Simulation summary

With HSE06, we obtain for SmMoO4Cl (C2/m) (remark: 4f moments left out) a magnetization M of 0.0 μB per atom.
Calculations on AlZr₄N₃ (#194) with r²SCAN yield a line resistivity at 8 nm linewidth and 300 K (square cross-section, r2SCAN with any spin-orbit coupling correction) of 79.5 μΩ cm, a Drude relaxation time at 300 K (r2SCAN, with any spin-orbit correction) of 11.5 fs, a Ziman resistivity ρe-ph at T = 77 K (r²SCAN plus SOC correction, if any) of 5.61 μΩ cm, a plasma frequency ωp (r²SCAN, with any spin-orbit correction) of 2.58 eV, a phonon-limited TCR at 300 K (r2SCAN, including any SOC correction) of 0.438 % per K and a r2SCAN electrical resistivity anisotropy ratio (max/min, including any SOC correction) of 1.15.